DFT results

compound, symmetry, theory, result, experiment
Li4Sn, No. 166, "phonons alone in PBEsol, at 300 K", 300 K mean free path of conduction electrons 7.9 nm, -
As3La4S, No. 65, "phonons alone in PBEsol, at 300 K", 300 K mean free path of conduction electrons 12.0 nm, -
AuBiCa, No. 216, "the Boltzmann equation for a metal (on r²SCAN's electron-phonon coupling, with PBEsol's spin-orbit correction)", "300 K mean free path of conduction electrons 27.9 nm; phonon-limited electrical resistivity at 300 K (r2SCAN, including any spin-orbit correction) 43.10 micro-ohm cm; r2SCAN resistivity of a square wire of width 8 nm at 300 K, including any spin-orbit correction 148.8 micro-ohm cm; Drude relaxation time at 300 K (r2SCAN, with any spin-orbit correction) 47.8 fs; r2SCAN electrical resistivity anisotropy ratio (max/min, including any SOC correction) 1.00; r2SCAN electron-phonon resistivity at 300 K in the lowest-resistivity direction, including any SOC correction 43.10 micro-ohm cm", -
CdPd2Sr2, No. 71, "phonons alone in PBEsol, at 300 K", 300 K mean free path of conduction electrons 15.4 nm, -
Ag3Au4, No. 71, "the Boltzmann equation for a metal (on r²SCAN's electron-phonon coupling, with PBEsol's spin-orbit correction)", "300 K mean free path of conduction electrons 29.6 nm; resistivity due to electron-phonon scattering at 300 K 3.67 micro-ohm cm; r2SCAN resistivity of a square wire of width 8 nm at 300 K, including any spin-orbit correction 12.4 micro-ohm cm; Drude relaxation time at 300 K (r2SCAN, with any spin-orbit correction) 22.0 fs; r2SCAN electrical resistivity anisotropy ratio (max/min, including any SOC correction) 1.28; r2SCAN electron-phonon resistivity at 300 K in the lowest-resistivity direction, including any SOC correction 3.33 micro-ohm cm", -
Ba2LiRh, No. 160, "phonons alone in PBEsol, at 300 K", 300 K mean free path of conduction electrons 9.1 nm, -
cementite-type PPd3, -, "phonons alone in PBEsol, at 300 K", 300 K mean free path of conduction electrons 5.1 nm, -
SSeTa5, No. 107, "phonons alone in PBEsol, at 300 K", 300 K mean free path of conduction electrons 8.5 nm, -
Hf3N, P6322, "the Boltzmann equation for a metal (on r²SCAN's electron-phonon coupling, with PBEsol's spin-orbit correction)", "300 K mean free path of conduction electrons 7.0 nm; resistivity due to electron-phonon scattering at 300 K 72.74 micro-ohm cm; r2SCAN resistivity of a square wire of width 8 nm at 300 K, including any spin-orbit correction 61.8 micro-ohm cm; Drude relaxation time at 300 K (r2SCAN, with any spin-orbit correction) 16.7 fs; r2SCAN electrical resistivity anisotropy ratio (max/min, including any SOC correction) 3.17; r2SCAN electron-phonon resistivity at 300 K in the lowest-resistivity direction, including any SOC correction 39.53 micro-ohm cm", -
Mo3Nb, No. 225, "phonons alone in PBEsol, at 300 K", 300 K mean free path of conduction electrons 14.0 nm, -
RhV8, No. 148, "phonons alone in PBEsol, at 300 K", 300 K mean free path of conduction electrons 4.0 nm, -
V2P, Pnma, "phonons alone in r²SCAN, at 300 K", 300 K mean free path of conduction electrons 2.8 nm; resistivity due to electron-phonon scattering at 300 K 47.50 micro-ohm cm, -
Ti2HgN, P63/mmc, "phonons alone in r²SCAN, at 300 K", 300 K mean free path of conduction electrons 8.2 nm, -
NaAuBi, F-43m, "the Boltzmann equation for a metal (on r²SCAN's electron-phonon coupling, with PBEsol's spin-orbit correction)", "300 K mean free path of conduction electrons 6.18 nm; phonon-limited electrical resistivity at 300 K (r2SCAN, including any spin-orbit correction) 29.88 micro-ohm cm; r2SCAN resistivity of a square wire of width 8 nm at 300 K, including any spin-orbit correction 42.3 micro-ohm cm; Drude relaxation time at 300 K (r2SCAN, with any spin-orbit correction) 9.4 fs; r2SCAN electrical resistivity anisotropy ratio (max/min, including any SOC correction) 1.00; r2SCAN electron-phonon resistivity at 300 K in the lowest-resistivity direction, including any SOC correction 29.88 micro-ohm cm", -
CuGeSi2Sr2, No. 69, "phonons alone in PBEsol, at 300 K", 300 K mean free path of conduction electrons 11.6 nm, -
LiPd6Te, No. 139, "phonons alone in PBEsol, at 300 K", 300 K mean free path of conduction electrons 12.5 nm, -
GeSc5Se5, No. 12, "phonons alone in PBEsol, at 300 K", 300 K mean free path of conduction electrons 12.6 nm, -
Y4N3, R-3m, "phonons alone in PBEsol, at 300 K", 300 K mean free path of conduction electrons 13.5 nm, -
ZnTi2VN2, P63/mmc, "phonons alone in PBEsol, at 300 K", 300 K mean free path of conduction electrons 1.9 nm, -
Hf5Sb3Zn, No. 193, "the Boltzmann equation for a metal (on r²SCAN's electron-phonon coupling, with PBEsol's spin-orbit correction)", "300 K mean free path of conduction electrons 5.5 nm; resistivity due to electron-phonon scattering at 300 K 69.18 micro-ohm cm; r2SCAN resistivity of a square wire of width 8 nm at 300 K, including any spin-orbit correction 70.8 micro-ohm cm; Drude relaxation time at 300 K (r2SCAN, with any spin-orbit correction) 15.2 fs; r2SCAN electrical resistivity anisotropy ratio (max/min, including any SOC correction) 1.69; r2SCAN electron-phonon resistivity at 300 K in the lowest-resistivity direction, including any SOC correction 50.30 micro-ohm cm", -
As2In2Rb, No. 12, "phonons alone in PBEsol, at 300 K", 300 K mean free path of conduction electrons 8.7 nm, -
Rh4Sc3Zn, No. 166, "phonons alone in r²SCAN, at 300 K", 300 K mean free path of conduction electrons 26.9 nm; resistivity due to electron-phonon scattering at 300 K 6.70 micro-ohm cm, -
Mo7V, No. 123, "phonons alone in PBEsol, at 300 K", 300 K mean free path of conduction electrons 13.1 nm, -
Ge2Pt, No. 58, "the Boltzmann equation for a metal (on r²SCAN's electron-phonon coupling, with PBEsol's spin-orbit correction)", "300 K mean free path of conduction electrons 6.9 nm; resistivity due to electron-phonon scattering at 300 K 31.24 micro-ohm cm; r2SCAN resistivity of a square wire of width 8 nm at 300 K, including any spin-orbit correction 35.3 micro-ohm cm; Drude relaxation time at 300 K (r2SCAN, with any spin-orbit correction) 10.1 fs; r2SCAN electrical resistivity anisotropy ratio (max/min, including any SOC correction) 2.26; r2SCAN electron-phonon resistivity at 300 K in the lowest-resistivity direction, including any SOC correction 21.14 micro-ohm cm", resistivity = 28.2 μΩ cm
Ti6ON2, P-31m, "phonons alone in PBEsol, at 300 K", 300 K mean free path of conduction electrons 2.4 nm, -
Ta2Si, I4/mcm, "the Boltzmann equation for a metal (on r²SCAN's electron-phonon coupling, with PBEsol's spin-orbit correction)", "300 K mean free path of conduction electrons 6.6 nm; resistivity due to electron-phonon scattering at 300 K 39.43 micro-ohm cm; r2SCAN resistivity of a square wire of width 8 nm at 300 K, including any spin-orbit correction 46.6 micro-ohm cm; Drude relaxation time at 300 K (r2SCAN, with any spin-orbit correction) 14.5 fs; r2SCAN electrical resistivity anisotropy ratio (max/min, including any SOC correction) 1.52; r2SCAN electron-phonon resistivity at 300 K in the lowest-resistivity direction, including any SOC correction 30.48 micro-ohm cm", resistivity = 124 μΩ cm (293 K)
CoSi2Y, No. 63, "phonons alone in r²SCAN, at 300 K", 300 K mean free path of conduction electrons 5.4 nm; resistivity due to electron-phonon scattering at 300 K 24.40 micro-ohm cm, -
Mn5Si3-type Si3Zr5, -, "phonons alone in r²SCAN, at 300 K", "300 K mean free path of conduction electrons 6.99 nm; phonon-limited electrical resistivity at 300 K (r2SCAN, including any spin-orbit correction) 38.58 micro-ohm cm", -
L12 Pt3Y, -, "the Boltzmann equation for a metal (on r²SCAN's electron-phonon coupling, with PBEsol's spin-orbit correction)", "300 K mean free path of conduction electrons 9.2 nm; resistivity due to electron-phonon scattering at 300 K 17.54 micro-ohm cm; r2SCAN resistivity of a square wire of width 8 nm at 300 K, including any spin-orbit correction 29.2 micro-ohm cm; Drude relaxation time at 300 K (r2SCAN, with any spin-orbit correction) 13.3 fs; r2SCAN electrical resistivity anisotropy ratio (max/min, including any SOC correction) 1.00; r2SCAN electron-phonon resistivity at 300 K in the lowest-resistivity direction, including any SOC correction 17.54 micro-ohm cm", -
Mo4Ti, No. 166, "phonons alone in r²SCAN, at 300 K", 300 K mean free path of conduction electrons 15.1 nm; resistivity due to electron-phonon scattering at 300 K 7.56 micro-ohm cm, -
Cs2Te6Th3, No. 12, "phonons alone in PBEsol, at 300 K", 300 K mean free path of conduction electrons 1.6 nm, -
HfMoSi, Pnma, "the Boltzmann equation for a metal (on r²SCAN's electron-phonon coupling, with PBEsol's spin-orbit correction)", "300 K mean free path of conduction electrons 6.4 nm; resistivity due to electron-phonon scattering at 300 K 41.02 micro-ohm cm; r2SCAN resistivity of a square wire of width 8 nm at 300 K, including any spin-orbit correction 61.7 micro-ohm cm; Drude relaxation time at 300 K (r2SCAN, with any spin-orbit correction) 14.6 fs; r2SCAN electrical resistivity anisotropy ratio (max/min, including any SOC correction) 1.28; r2SCAN electron-phonon resistivity at 300 K in the lowest-resistivity direction, including any SOC correction 37.33 micro-ohm cm", -